Q: What does DFT (PBE) give for the point defect Be_Al in WZ aluminum arsenide (1 in 18) (remark: doubtful)?
A: The substitution energy is 1.26 eV.